1. bixbyite In2O3 in Ia-3, Hf on In's site next to a vacancy of O, on the In site with 6 O neighbours at a mean 2.19 Å, net spin 0 μB at charge +3 and 1 μB at charge +2: DFT (r2SCAN) (remark: the pair isn't bound at some charges; the host also self-traps holes; such energies were too low in their lab check) vertical emission energy if radiative (hole capture at charge +2) 0.93 eV
2. the aqueous cleavage of the Si-N bond of SiF2-NH in the ring SiF2NH(SiH2NH) (a cluster model of silicon nitride) by water, 3 further explicit waters, in pure water, associative path: ωB97M-V/C-PCM//B3LYP-D4 (remark: this method missed its lab check; the change with temperature is unreliable; ωB97M-V's Si-N barriers are far below those from measured etch rates) log10 of the Eyring rate per bond in s⁻¹ (80 °C, in pure water) 6.4, log10 of the Eyring rate per bond in s⁻¹ (160 °C, in pure water) 6.0
3. gaseous AlH3(NMe3), name: trihydrido(trimethylamine)aluminium: binary-encounter-Bethe (BEB) theory on G0W0 levels//ωB97X-D3(BJ) (remark: this method missed its lab check) peak total electron-impact ionization cross section 15.5 Å²
4. Y_W–H_ad defect pair in a free-standing trigonal-prismatic (2H) WS2 monolayer: r2SCAN+rVV10 (remark: the same atoms are lower as another defect; a lower bound, as the guest's own compounds aren't counted; not checked against measurements) formation energy when neutral (W-rich, with Y from hcp Y and H from H2 gas) 0.96 eV, formation energy when neutral (S-rich, with Y from hcp Y and H from H2 gas) -1.59 eV
5. (2×1)-reconstructed Si(100) surface with each dimer atom capped by a single F, etch step (*Si)2(*SiF)SiF + Cl2(g) → (*Si)2SiClF + *SiClF (Cl2 breaking the Si-Si dimer bond), simulation cell of 1.18 nm²: HSE06-D3(BJ)//r2SCAN+rVV10 with a ωB97M-V cluster correction (remark: not checked against measurements; the molecule's second half may instead land elsewhere or escape) reaction energy (from the separated reactants to the product) -3.76 eV
6. gaseous Au(NH3), name: amminegold: binary-encounter-Bethe (BEB) theory on G0W0 levels//ωB97X-D3(BJ) (remark: not checked against measurements) total electron-impact ionization cross section at 8 eV 0.260 Å², total electron-impact ionization cross section at 10 eV 0.828 Å², total electron-impact ionization cross section at 12 eV 2.07 Å², total electron-impact ionization cross section at 15 eV 3.80 Å², total electron-impact ionization cross section at 20 eV 6.17 Å², total electron-impact ionization cross section at 30 eV 9.18 Å²
7. cubic TiRu in Pm-3m, #221, chlorine trapped by the ruthenium vacancy: DFT (r2SCAN) (remark: not checked against measurements) log10 of the vacancies per host atom needed to trap half of the Cl (100 °C) -63.3, log10 of the vacancies per host atom needed to trap half of the Cl (400 °C) -35.5, log10 of the vacancies per host atom needed to trap half of the Cl (800 °C) -22.7
8. amorphous TiO2, one N2 molecule, at one cell's lowest site, centred 2.07 Å from the nearest atom of the undisturbed glass, closest contact N to Ti 2.43 Å: PBE0-D3(BJ) on r2SCAN+rVV10 geometries (remark: not checked against measurements; a learned potential made the glass) solution energy (from the free gas, negative if bound) 1.22 eV
9. an α-In2Se3-type monolayer of Ga2S3, at -1% biaxial strain, in a form with both metals fourfold, on the polar form's lattice: DFT (r2SCAN) (remark: not checked against measurements) energy relative to the polar form 94.99 meV per 5-atom cell
10. a bilayer of GaSe-type GaInS2 (S-In-Ga-S from the bottom) on SnS2 in AbC AccA stacking, sites lettered from the bottom, anions in capitals, strained to a common lattice: rev-vdW-DF2 (remark: not checked against measurements) interlayer spacing between the facing atomic planes 2.979 Å, electrostatic potential step (vacuum above minus below) 412.6 mV, interlayer shear mode of rigid layers 17.3 cm-1, interlayer breathing mode of rigid layers 30.6 cm-1
11. SiH3CH3_ad → CH3_ad + SiH3_ad on Cl-precovered NiSi2(111) (Si-term., 9.5 Cl_ad/nm²), in-plane cell area 1.15 nm²: r2SCAN+rVV10//rev-vdW-DF2 (remark: the same calculation in rev-vdW-DF2 missed its lab check on clean surfaces' barriers; the surface itself rearranges; the layer rearranges into a higher form than its reference, and a lower one may exist; the barrier may be too high, as the path starts above the reactants' lowest state) reverse activation barrier from the separately adsorbed products 2.20 eV
12. hexagonal SiC in P63mc, #186, substitutional Ta on the Si site at the C core of the basal 30° Shockley partial dislocation, 4H polytype, Burgers vector 1/3⟨1-100⟩, line along ⟨11-20⟩, glide plane (0001), core structure: glide set, with its core atoms paired along the line, one defect per 12.3 Å of line: DFT (r2SCAN) (remark: not checked against measurements) transition level above the bulk valence band (+1/0, at the core) 1.06 eV, transition level above the bulk valence band (0/-1, at the core) 1.47 eV, transition level above the bulk valence band (+1/0, in the bulk) 2.18 eV
13. excess Na atom in non-crystalline Pd80Si20, largest interstitial voids as initial sites, relaxed, arithmetic mean over sites: DFT (r2SCAN) (remark: this method missed its lab check; a learned potential made the glass; single hops understate the barrier to diffusion) barrier of the easiest single hop 0.94 eV
14. amorphous In-Zn oxide (In:Zn = 5:1), In atom (bonded to 6 O; to 5 O without the defect; 2.80 Å from the defect) at interstitial H (charge +1; as a hydroxyl; nearest metals Zn at 2.5 Å, Zn at 2.5 Å, In at 2.7 Å, In at 2.7 Å and In at 2.8 Å): LAK on r2SCAN geometries (remark: such values missed their lab check, which had only other elements; a learned potential made the glass) quadrupole coupling C_Q of ¹¹⁵In 176 MHz
15. tetragonal HfSiO4 in I41/amd, #141, iron-for-hafnium substitution, charge +1, spin 7/2, about C1 symmetry, nucleus: O with 1 Si at 1.61 Å and 1 Hf at 2.20 Å, 2.43 Å from the atom with the most spin: r2SCAN on HSE06 geometries quadrupole coupling eQVzz/h of ¹⁷O 4.55 MHz, net spin on the atom (in its Voronoi cell) 0.388 electrons
16. WN in Pm-3m, F migration by the interstitial mechanism, at rest F takes a site of N and pushes that atom out, under 1 bar of F2, as if the solution stayed dilute and no compound formed: RPBE + harmonic transition-state theory on rescaled r2SCAN geometries and vibrations (remark: not checked against measurements; the lowest interstitial has a host atom off its site, which may take a high barrier to reach; in the undisturbed crystal it would dissolve less, bind to vacancies much more strongly and perhaps move faster; a lower path may have been missed; reaching this path from the most stable site may cost more; beyond the dilute limit, so only a formal value) log10 of the permeability in atoms/(m s) (100 °C) -35.0, log10 of the permeability in atoms/(m s) (400 °C) -11.3
17. HfCp2Cl2 adsorbed on bare θ-TaN(0001), ending in Ta, adsorbed as the whole molecule, 1.12 per square nanometre: r2SCAN+rVV10 (remark: partly dissociated, with a bond stretched by over 18%; the surface is metastable, as it has a lower form; at best metastable, as a reacted form is lower in r2SCAN+rVV10) largest change in Hf-C bond length on adsorption 1.302 Å, largest change in C-H bond length on adsorption 0.092 Å
18. pristine (111) facet of Au, ordered monolayer of the amine C8H19N (R-NH2 → RNH2*, R = octyl), packing density 4.58 molecules/nm², 1 per supercell: optB88-vdW on rev-vdW-DF2 geometries (remark: this kind of calculation missed its lab check; such changes were mostly too negative; noisy by about 0.05 eV; without the herringbone reconstruction) change in work function on coating -2.76 eV
19. amorphous InZnO_x (In/Zn = 1/2), In atom (bonded to 5 O; 3.69 Å from the defect) at interstitial H (charge -1; as a hydroxyl; nearest metals In at 2.5 Å, In at 2.6 Å, In at 2.8 Å, In at 2.9 Å and In at 3.3 Å): DFT (r2SCAN) (remark: such values missed their lab check, which had only other elements; a learned potential made the glass; metals trap two of the electrons, and in HSE06 such forms are almost never as stable as charge +1; includes a lasting rearrangement of the glass) quadrupole coupling C_Q of ¹¹⁵In -165 MHz, field-gradient asymmetry η 0.64
20. the gas-phase ligand exchange RhH2F4 + SiH4 → RhH3F3 + SiH3F: CCSD(T)//ωB97X-D3(BJ) (remark: not checked against measurements; a species has a lower, rearranged form; a species is a high-lying quartet, not what would really form) reaction enthalpy at 298 K -273.3 kJ/mol
21. hexagonal GaN, iron in an interstitial position, total magnetic moment 5 μB for q = +3 and 4 μB for q = +2: HISS (remark: such barriers missed their lab check, and real ones can be far lower) classical capture barrier from the configuration-coordinate curves (hole capture at charge +2) 0.07 eV, Marcus capture barrier (hole capture at charge +2) 0.07 eV
22. cubic Ir in Fm-3m, #225, Mo impurity on the (111) surface, Mo dopant occupying a surface Ir lattice site at the step foot, one dopant per 8.1 Å step length, non-reconstructed (332) vicinal slab, 12.5 Å terraces, close-packed B-step with a triangular microfacet: DFT-PBEsol (remark: converged only to about 0.04 eV) change in the work function from the clean surface's 0.08 eV
23. excess Zn atom in non-crystalline Ta3N5, net charge +2, Fermi energy at midgap, cell average over ground-state sites: PBEsol on r2SCAN geometries (remark: not checked against measurements; a learned potential made the glass) solution energy (against bulk Zn) -1.58 eV, solution energy (against a free Zn atom) -3.16 eV
24. amorphous-phase HfOF2, reaction Hf(NH3)* + 4 F* → Hf vacancy + HfF4(NH3)(g) at a top Hf atom (originally bonded to 6 F), surface area of 1.39 nm² per cell: ωB97M-V//r2SCAN+rVV10 (remark: not checked against measurements; a state may be metastable; one site of one small amorphous model) desorption energy of the etch product 3.36 eV
25. interstitial H defect in the near-interface region of an amorphous SiO2/monolayer MoS2 stack, 0.4 Å from interface 2 on the monolayer MoS2 side, q = +1: bonded to 1 O, q = -1: bonded to 1 S: HSE06+D3(BJ) (remark: one site in one model; shallow levels aren't counted) stable charge with the Fermi level at the VBM of monolayer MoS2 1 e, stable charge with the Fermi level at the CBM of monolayer MoS2 -1 e
26. cubic Pd in Fm-3m, #225, one helium atom captured by a single vacancy, helium with 12 Pd in its first coordination shell: DFT (r2SCAN) (remark: run without spin, though r2SCAN would give the crystal moments) shortest He-Pd distance 2.75 Å, distance of He from the nearest ideal Pd site (a vacated one) 0.00 Å
27. diamond-cubic Ge in Fd-3m, P on Ge's site next to a vacancy of Ge, net spin 1 μB at charge 0 and 0 μB at charge -1: DD-r2SCAN (remark: the spin is unsure; depends on the cell's size; such values missed their lab check) relaxation energy (charge 0, from the geometry of charge -1) 0.06 eV, Huang Rhys factor (charge 0, from the geometry of charge -1) 5.7, effective phonon energy (charge 0, along the 0/-1 configuration coordinate) 11 meV, relaxation energy (charge -1, from the geometry of charge 0) 0.10 eV, Huang Rhys factor (charge -1, from the geometry of charge 0) 8.0, effective phonon energy (charge -1, along the 0/-1 configuration coordinate) 13 meV
28. zincblende AlAs, nickel-for-aluminum substitution, most stable geometry for each charge state: hybrid DFT (HSE06) (remark: not checked against measurements) isotropic principal value of the elastic dipole (positive if it expands the crystal) (charge 0) -2.4 eV
29. rhombohedral GeTe in R3m, #160, polar rhombohedral structure, in biaxial tension in (10-10), equal strains in the plane, free along its normal: DFT (r2SCAN) (remark: past the first instability in r2SCAN; on a coarse k-mesh that may miss the band edges) band gap (at r2SCAN's highest stress) 0.00 eV
30. Si0.5Ge0.5(100)-2×1 with one H saturating the dangling bond of each dimer atom, etch step (*Si)2(*SiH)GeH → the surface without it + GeH2(g) (GeH2 leaving, with its neighbour's H), at the Ge that starts bonded to H at 1.54, Si at 2.40, Si at 2.41 and Si at 2.44 Å, whose 2.41 Å bond breaks, whose 2.40 Å bond breaks, whose 2.44 Å bond breaks, 1.22 nm² cell: rev-vdW-DF2//r2SCAN+rVV10 (remark: r2SCAN+rVV10 missed its lab check on barriers; for the first to leave a perfect terrace; one random arrangement of the alloy; other bonds change too; the products lie above the transition state; the saddle covers only part of the step) overall barrier (largest rise from any state to a later one, desorption included) 4.95 eV
31. cubic ZrN in Fm-3m, #225, Mg solute, element-rich limits at μ_i = μ_i(pure element) or where a vacancy formation energy reaches zero, other compounds neglected: DFT (r2SCAN) (remark: this method missed its lab check) equilibrium activation energy of diffusion by Zr vacancies, from its most stable site (Zr-rich) 6.31 eV, equilibrium activation energy of diffusion by Zr vacancies, from its most stable site (N-rich) 4.09 eV
32. a-In–Ga–Zn–O with cation ratio In:Ga:Zn = 3:1:1, In atom (with a share of the trapped electrons; neighbours O at 2.14, 2.18, 2.22 and 2.23 Å; nearest metal Ga at 2.60 Å; 2.26 Å from the defect) at an O vacancy holding one H (charge -1; as H on metal; the missing O was bonded to 3 In and 1 Zn; nearest metals In at 2.0 Å, Zn at 2.2 Å, In at 2.3 Å, In at 2.3 Å and Ga at 3.0 Å): r2SCAN ΔSCF (remark: not checked against measurements; a learned potential made the glass; it may ionize in a larger cell; metals trap two of the electrons, and in HSE06 such forms are almost never as stable as charge +1; includes a lasting rearrangement of the glass; without the cell's charged background, about 0.2 eV higher per unit of positive charge) core-level In 3d binding-energy shift (relative to its element's mean in the defect-free film) -0.66 eV